Computed values

formula	space group	case	method	remark	result
alpha-Al$_2$O$_3$	R$\bar{3}$c, #167	Y–C defect pair (Y$_\text{Al}$–C$_\text{Al}$), charge 0, spin 1/2, about C1 symmetry, nucleus: Al with 6 O at 1.78 to 2.18 Å, 3.16 Å from the atom with the most spin, mean of 2 alike	DD-PBE0 on HSE06 geometries	the sign means little, as η is near 1	e²qQ/h of ²⁷Al -8.50 MHz
non-crystalline In–Ga–Zn oxide with [In]:[Ga]:[Zn] = 2:3:1	-	O atom (of a hydroxyl; neighbours Ga at 1.89 Å (which has 4 O), Ga at 1.92 Å (5 O); H at 0.972 Å; 0.97 Å from the defect) at interstitial H (charge -1; as a hydroxyl; nearest metals Ga at 2.6 Å, Ga at 2.6 Å, Ga at 2.8 Å, Ga at 3.4 Å and Zn at 3.4 Å)	LAK on r2SCAN geometries	such values missed their lab check; a learned potential made the glass; it may ionize in a larger cell; metals trap two of the electrons, and in HSE06 such forms are almost never as stable as charge +1	¹⁷O quadrupole coupling C_Q (eQV_zz/h) 7.83 MHz; η$_Q$ 0.59
an isolated pair of neutral Os and Hg atoms	-	lowest electronic state found, relative to the separate atoms	scalar-relativistic ωB97M-V	not checked against measurements	potential energy of interaction with the atoms 0.45 Å apart 7971.6 eV; potential energy of interaction with the atoms 0.5 Å apart 5538.1 eV; potential energy of interaction with the atoms 0.6 Å apart 2853.3 eV; potential energy of interaction with the atoms 0.7 Å apart 1587.1 eV; potential energy of interaction with the atoms 0.8 Å apart 921.5 eV; potential energy of interaction with the atoms 0.9 Å apart 552.3 eV
Al at a Si site of the coincidence interface joining the (110) face of tetragonal MoSi$_2$ to the (110) face of bcc Ta	-	1 solute per 1.06 nm², 3:7 surface unit cell match, twist angle 24.7°, Ta strain 1.4% and -3.1%	r2SCAN	not checked against measurements; an idealized interface, with no sites tried inside the Ta	minimum segregation energy over all sites, relative to a substitutional site in bulk MoSi$_2$ (negative if bound) 0.16 eV
Cu	Fm$\bar{3}$m, #225	periodically ordered alloy containing 1 Zn_Cu per 16 Cu lattice sites, neutral Cu$_{15}$Zn cell of space group Im-3m, uniaxial tension along [110], other stress components relaxed	r2SCAN	-	Cauchy stress at 8.8% tensile strain 4.98 GPa; Cauchy stress at 10% tensile strain 4.39 GPa
AlSb	-	Si in an interstitial position, q = +2, defect density 1×10²⁰ cm⁻³, without phonon-carrier scattering	r2SCAN + T-matrix and Boltzmann transport	this method missed its lab check on dopants that give free carriers; the defect's scattering is probably a little low	decrease in the lattice contribution to the thermal conductivity at 300 K 58 %; Δ(1/κ) at 300 K 22 m K/kW
As at the Σ7 (321)[-111] symmetric tilt grain boundary in bcc Mo	-	most stable interstitial site, one solute atom per 0.93 nm²	r2SCAN	this method missed its lab check	segregation energy from substitutional solution in bulk molybdenum (negative when the solute is bound) -0.50 eV
Si at the Σ3 (110) twist grain boundary in bcc W	-	substituting for W, 4.69 solute atoms per nm²	r2SCAN + Landauer transport	this method missed its lab check on pure metals' clean boundaries; the functionals differ widely on the added resistance; may not be converged	Δγ$_{GB}$ (specific resistance change from the clean GB) 0.1 fΩ m²; specific resistance (resistance × area) 1.60 fΩ m²; mean electron reflection probability 56.3 %; Landauer G/A 0.3511 ×10¹⁵ S/m²